First-principles data

Calculations on an O atom (bonded to 3 Ga; 3.67 Å from the defect) at interstitial H (charge +1; as a hydroxyl; nearest metals Ga at 2.4 Å, Ga at 2.5 Å, Ga at 2.7 Å, Ga at 3.1 Å and Ga at 3.3 Å) in glassy Ga2O3 with DFT (r2SCAN) (remark: such values missed their lab check; a learned potential made the glass; includes a lasting rearrangement of the glass) yield a ¹⁷O quadrupolar coupling constant C_Q of -4.43 MHz and a η (EFG) of 0.84.
With LAK on r²SCAN geometries, we obtain for an O atom (bonded to 2 In, 1 Ga and 1 Zn; 3.08 Å from the defect) at an O vacancy (charge +2; the missing O was bonded to 1 Ga and 3 Zn; nearest metals Zn at 2.1 Å, Zn at 2.6 Å, Zn at 2.7 Å, Ga at 2.9 Å and In at 3.5 Å) in glassy InGaZnO4 (remark: such values missed their lab check; a learned potential made the glass) a ¹⁷O quadrupolar coupling constant C_Q of -2.79 MHz.
Calculations on an O atom (bonded to 1 Ga and 3 Zn at 1.86 to 2.16 Å) in a-Ga-Zn-O (cation ratio Ga:Zn = 1:2) (defect-free, quenched sample 2) with HSE06 on r²SCAN geometries (remark: such values missed their lab check; a learned potential made the glass) yield a ¹⁷O quadrupolar coupling constant C_Q of 2.10 MHz.
Calculations on an O atom (bonded to 2 Ga and 1 Zn; 3.35 Å from the defect) at interstitial H (charge -1; as a hydroxyl; nearest metals Ga at 2.5 Å, Ga at 2.6 Å, Ga at 2.6 Å, In at 2.7 Å and Ga at 3.4 Å) in In-Ga-Zn oxide (amorphous, 1:2:1 metal atomic ratio) with HSE06 on r²SCAN geometries (remark: such values missed their lab check; a learned potential made the glass; metals trap two of the electrons, and in HSE06 such forms are almost never as stable as charge +1; includes a lasting rearrangement of the glass) yield a ¹⁷O quadrupolar coupling constant C_Q of -3.78 MHz.